L12 Al3Ti (Pm-3m), germanium substituting for aluminum, 1 in every 24 substituted by HSE06 => electronic density of states near the Fermi level (within about 0.4 eV) 0.450 states/eV per atom
VZr2Hf2S10 (C2/m), titanium substituting for zirconium, 1 in every 4 substituted by ωB97X => computed maximum bandgap in the neighbourhood of the Fermi energy 5.584 eV, computed HOMO-LUMO gap 5.584 eV, total spin moment per cell 2 μ_B, maximum local spin moment 1.083 μ_B